PBE+D3(BJ) run on ZrHf₂S₄TeSe in Cm finished: formation energy from the elements = -1.47 eV per atom
GGA-PBE run on Zr₂O₂TeS in P2₁ finished: formation energy from the elements = -2.20 eV per atom
r²SCAN run on Ga₃AsSb₂ in Cmc2₁ finished: formation energy from the elements = -0.28 eV per atom
GGA-PBE run on W₂NbTaS₂O₆ in Cm finished: formation energy from the elements = -1.72 eV per atom